{"formula": "gold", "sg": "Fm-3m, cubic", "case": "substitutional F impurity (F_Au)", "xc": "r²SCAN", "remark": "not checked against measurements", "defect formation energy relative to the lowest-energy F site [eV]": 0.00}